3C-SiC, Ca diffusing interstitially, charge state +2
functional: hybrid DFT (HSE06)
three-dimensional migration energy: 1.45 eV

In2O3, Be migration by the vacancy mechanism, bixbyite, on In's site, paired with a vacancy of In, charge -4
functional: RPA+ on HSE06's orbitals
remark: The guest and the vacancy have formal charges of one sign, so they may repel, and be kept together only by the definition; this method missed its lab check
three-dimensional diffusion barrier: 1.99 eV

rhombohedral AlLaO₃, Cl diffusing interstitially, charge state +1
functional: RPA+ on r2SCAN's orbitals
remark: this method missed its lab check
three-dimensional diffusion barrier: 1.92 eV

HfO2 in Pca21, C migration by the interstitial mechanism, polar orthorhombic, charge +4
functional: DFT (r2SCAN)
migration energy (Em) parallel to [0 0 1]: 0.84 eV
two-dimensional migration barrier ΔEm in the (0 1 0) plane (upper limit): 1.71 eV
upper-bound migration barrier for 3D percolation: 2.42 eV

Al2O3 in C2/m, P migration by the interstitial mechanism, θ-phase, charge +5
functional: hybrid DFT (HSE06)
remark: r2SCAN's barrier changed by +0.41 eV from the smaller supercell to the larger, so it may not be converged in the cell's size; In r2SCAN a form with the displaced host atom further from the guest, or the host further rearranged, lies up to 0.6 eV below the lowest compact form
migration energy (Em) parallel to [0 1 0]: 2.86 eV

Hg2CdS3 in Cc, S migration by the interstitial mechanism, path: the easiest
functional: r2SCAN+rVV10 on a learned potential's paths
barrier height for migration: 0.24 eV

bixbyite Y₂O₃, Li diffusing interstitially, charge state +1
functional: CCSD(T) embedded in RPA+
remark: this method missed its lab check
three-dimensional diffusion barrier: 0.81 eV

α-quartz GeO₂, Cl diffusing interstitially, charge state +1
functional: hybrid DFT (HSE06)
migration energy (Em) parallel to [0 0 1]: 0.89 eV

AlN, Ge migration by the interstitial mechanism, wurtzite, charge 0
functional: RPA+ on HSE06's orbitals
remark: r2SCAN's value in the smaller cell, where this and the later corrections are taken, differs from the larger cell's by 0.27 eV; this method missed its lab check
E_mig (within the (0 0 1) plane): 1.14 eV

fluorite-type CaF₂, B diffusing interstitially, charge state -1, unpaired electrons: 2
functional: DFT (r2SCAN)
remark: this method missed its lab check
three-dimensional diffusion barrier: 1.06 eV

zincblende BN, Br diffusing interstitially, charge state +1
functional: DFT (r2SCAN)
remark: this method missed its lab check
three-dimensional diffusion barrier: 5.71 eV

wurtzite GaN, H diffusing interstitially, charge state +1
functional: CCSD(T) embedded in RPA+
remark: this method missed its lab check
E_mig (within the (0 0 1) plane): 1.04 eV

L12 Ni₃Mn in #221, Ni vacancy hopping, path: the easiest
functional: r2SCAN on a learned potential's paths
barrier height for migration: 1.22 eV

La2O3, S migration by the vacancy mechanism, hexagonal, on O's site, paired with a vacancy of O, charge 0
functional: hybrid DFT (HSE06)
remark: At the highest saddle the closed shell isn't the lowest electronic state; In r2SCAN a state with 2 unpaired electrons is lower at the lowest form or the saddle, and no path was calculated in it; this method missed its lab check
E_mig (within the (0 0 1) plane): 3.16 eV

AlAs in F-43m, H migration by the interstitial mechanism, zinc-blende, charge +1
functional: hybrid DFT (HSE06)
three-dimensional migration energy: 0.55 eV

ilmenite TiNiO₃, Ni diffusing interstitially, ion charge: 2, path: the easiest
functional: HSE06 on a learned potential's paths
barrier height for migration: 2.68 eV

zincblende BAs, P diffusing interstitially, charge state -1
functional: DFT (r2SCAN)
remark: this method missed its lab check
three-dimensional diffusion barrier: 1.55 eV

ordered zincblende GaInAs₂, P diffusing interstitially, charge state +1
functional: RPA+ on HSE06's orbitals
remark: The program warned of gap_may_close
E_mig (within the (0 0 1) plane): 0.90 eV

hexagonal perovskite Nb₄Ba₅O₁₅, O vacancy hopping, ion charge: -2, path: the easiest
functional: r2SCAN on a learned potential's paths
barrier height for migration: 1.03 eV

zincblende ZnTe, Pt diffusing interstitially, charge state 0
functional: hybrid DFT (HSE06)
remark: this method missed its lab check
three-dimensional diffusion barrier: 0.54 eV

Sr₂GeO₄ in #14, Sr vacancy hopping, ion charge: 2, path: the easiest
functional: HSE06 on a learned potential's paths
barrier height for migration: 1.65 eV

Si, As migration by the vacancy mechanism, diamond-cubic, on Si's site, paired with a vacancy of Si, charge -1, unpaired electrons: 2
functional: DFT (r2SCAN)
remark: If the spin changes on the way, to 0 unpaired electrons, the barrier in r2SCAN could be as low as 1.15 eV; If the spin changes on the way, to 0 unpaired electrons, the barrier in HSE06 could be as low as 1.19 eV; this method missed its lab check
three-dimensional diffusion barrier: 1.35 eV

zincblende GaAs, Mn diffusing interstitially, charge state +2, unpaired electrons: 5
functional: RPA+ on HSE06's orbitals
three-dimensional diffusion barrier: 0.77 eV

zincblende InP, Si diffusing interstitially, charge state +2
functional: hybrid DFT (HSE06)
three-dimensional diffusion barrier: 1.30 eV